Calculated properties

A neutral B vacancy in Y2Pd6B in P4/mmm (36-atom cell, from the pure elements) was studied in SevenNet-l3i5 (machine-learned potential), where its defect formation energy equals -0.29 eV.
Within PBEsol, a neutral zinc vacancy (V_Zn) (site 2 of 4) in trigonal AgZn7Ga4 in P-3m1, trigonal (48-atom simulation cell, with respect to the elemental phases) (remark: doubtful: the cell may not be fully relaxed) is found to have a defect formation energy of 0.52 eV.
Within OFR2, a neutral tantalum vacancy (V_Ta) in trigonal TiTaGe in P31m, trigonal (27-atom simulation cell, with respect to the elemental phases) (remark: doubtful: it includes the strain energy of another functional's geometry) is found to have a defect formation energy of 1.94 eV.
A neutral tellurium vacancy (V_Te) (next to 1 Ag and 3 Ga) in rhombohedral silver gallium ditelluride in R3m, rhombohedral (28-atom simulation cell, with respect to the elemental phases) was studied in optB88-vdW (remark: doubtful: it includes the strain energy of another functional's geometry), where its defect formation energy equals 1.89 eV.
Within HSE06, a neutral indium vacancy (V_In) (site 2 of 2) in triclinic InGaBAs3 in P1, triclinic (24-atom simulation cell, with respect to the elemental phases) (remark: doubtful: it includes the strain energy of another functional's geometry) is found to have a defect formation energy of 2.47 eV.
A neutral nickel-on-aluminum antisite (Ni_Al) (4-fold site) in trigonal NiZn2Al6 in P31m, trigonal (27-atom simulation cell, with respect to the elemental phases) was studied in PBEsol, where its defect formation energy equals -0.17 eV.
A neutral Pt vacancy (site 5 of 5) in NbMnPt14 in P4/mmm (32-atom cell, from the pure elements) was studied in r²SCAN, where its defect formation energy equals 1.35 eV.
Within rMS-RPBEl, a neutral N vacancy (site 3 of 3) in Ga5AlN5As in P3 (36-atom cell, from the pure elements) (remark: doubtful: the cell isn't fully relaxed) is found to have a defect formation energy of 2.42 eV.
Within vdW-DF2, a neutral niobium vacancy (Vac_Nb) in rhombohedral Nb2V3Al in R-3m, rhombohedral (24-atom simulation cell, with respect to the elemental phases) is found to have a defect formation energy of 3.37 eV.
A neutral carbon interstitial defect (C_i) in tetragonal RuCu2Al3 in P4/mmm, tetragonal (24-atom simulation cell, with respect to the elemental phases) was studied in PET-MAD-S 1.6 (machine-learned potential) (remark: doubtful), where its defect formation energy equals 2.70 eV.
Within r²SCAN, a neutral boron vacancy (V_B) in triclinic NaBH3 in P-1, triclinic (60-atom simulation cell, with respect to the elemental phases) is found to have a defect formation energy of 2.76 eV.
Within LDA, a neutral Te interstitial in In2HgTe2 in P-1 (30-atom cell, from the pure elements) (remark: doubtful: it includes the strain energy of another functional's geometry) is found to have a defect formation energy of -0.05 eV.
A neutral platinum vacancy (V_Pt) in tetragonal NbRh2Pt in P4/mmm, tetragonal (32-atom simulation cell, with respect to the elemental phases) was studied in optB86b-vdW (remark: doubtful: it includes the strain energy of another functional's geometry), where its defect formation energy equals 2.95 eV.
Within PBEsol, a neutral calcium-on-lanthanum antisite (Ca_La) in hexagonal CaLaNi4Ge2 in P-6m2, hexagonal (32-atom simulation cell, with respect to the elemental phases) is found to have a defect formation energy of 0.37 eV.
A neutral titanium-on-silicon antisite (Ti_Si) in orthorhombic TiRuSi in Pnma, orthorhombic (24-atom simulation cell, with respect to the elemental phases) was studied in rMS-RPBEl (remark: doubtful: it includes the strain energy of another functional's geometry), where its defect formation energy equals 2.22 eV.
A neutral oxygen vacancy (V_O) (site 2 of 3) in monoclinic Ru2O5 in C2/m, monoclinic (oxygen-rich, 28 atoms/cell) was studied in r2SCAN+D3(BJ)-ATM, where its defect formation energy equals 2.94 eV.
Within HSE06, a neutral P vacancy in CaPt7Sb2P2 in I4/mmm (24-atom cell, from the pure elements) (remark: doubtful: it includes the strain energy of another functional's geometry) is found to have a defect formation energy of 3.08 eV.
A neutral titanium interstitial defect (Ti_i) in orthorhombic dicadmium stannate (28-atom simulation cell, with respect to the elemental phases) was studied in LDA (remark: doubtful: it includes the strain energy of another functional's geometry), where its defect formation energy equals 0.38 eV.
A neutral Zn vacancy (12-fold site) in Mg7YZn5 in Cm (26-atom cell, from the pure elements) was studied in r2SCAN-L (remark: doubtful: it includes the strain energy of another functional's geometry), where its defect formation energy equals 1.24 eV.
A neutral Ni vacancy (site 1 of 3) in CoNi3Cu2Al6 in Amm2 (24-atom cell, from the pure elements) was studied in BLYP (remark: doubtful: it includes the strain energy of another functional's geometry), where its defect formation energy equals 0.68 eV.
A neutral Na-on-Ag antisite in Na2AgAsS4 in I-4 (32-atom cell, from the pure elements) was studied in PBEsol, where its defect formation energy equals -1.81 eV.
A neutral magnesium vacancy (V_Mg) (next to 3 Hf, 3 Mg and 8 Pt) in trigonal Mg2HfPt3 in P-3m1, trigonal (36-atom simulation cell, with respect to the elemental phases) was studied in LDA (remark: doubtful: it includes the strain energy of another functional's geometry), where its defect formation energy equals 2.85 eV.
Within PET-OMat-S (machine-learned potential), a neutral native magnesium interstitial (Mg_i) in rhombohedral MgCdIn4O8 in R3m, rhombohedral (28-atom simulation cell, with respect to the elemental phases) is found to have a defect formation energy of -0.17 eV.
A neutral iridium-on-aluminum antisite (Ir_Al) (11-fold site) in tetragonal HfIrAl5 in P4/mmm, tetragonal (56-atom simulation cell, with respect to the elemental phases) was studied in HSE06 (remark: doubtful: it includes the strain energy of another functional's geometry), where its defect formation energy equals -0.58 eV.
Within PBEsol, a neutral Te vacancy (next to 3 Ba, 2 Ca and 1 Sn) in Ba2CaSnTe4 in P2/m (32-atom cell, from the pure elements) is found to have a defect formation energy of 3.51 eV.
A neutral Nb vacancy (site 2 of 3) in Nb10Ge7 in P-31m (34-atom cell, Ge-rich) was studied in PBEsol, where its defect formation energy equals 1.15 eV.
Within HSE06, a neutral tellurium vacancy (V_Te) (next to 1 Cd, 1 Hg and 2 Zn) in orthorhombic CdHgZn2Te4 in Amm2, orthorhombic (32-atom simulation cell, with respect to the elemental phases) (remark: doubtful: it includes the strain energy of another functional's geometry) is found to have a defect formation energy of 2.08 eV.
Within r²SCAN, a neutral indium vacancy (V_In) in tetragonal MnAu5In in P4/mmm, tetragonal (28-atom simulation cell, with respect to the elemental phases) is found to have a defect formation energy of 1.56 eV.
Within r2SCAN+SOC, a neutral native rhodium interstitial (Rh_i) in tetragonal BaRhAl6 in P4/mmm, tetragonal (32-atom simulation cell, with respect to the elemental phases) is found to have a defect formation energy of -1.76 eV.
Within SCAN+rVV10, a neutral niobium vacancy (V_Nb) (site 2 of 2) in trigonal Ta4Nb2C3 in P3m1, trigonal (36-atom simulation cell, with respect to the elemental phases) (remark: doubtful: it includes the strain energy of another functional's geometry) is found to have a defect formation energy of 5.21 eV.
Within PBEsol, a neutral zirconium vacancy (V_Zr) (site 2 of 3) in tetragonal Zr5Ru in P4/mmm, tetragonal (zirconium-rich, 24 atoms/cell) is found to have a defect formation energy of 3.23 eV.
A neutral selenium vacancy (V_Se) (next to 1 Hf and 2 Sn) in monoclinic HfSn3S5Se3 in Pm, monoclinic (36-atom simulation cell, with respect to the elemental phases) was studied in PET-OMat-S (machine-learned potential) (remark: doubtful: it includes the strain energy of another functional's geometry), where its defect formation energy equals 1.41 eV.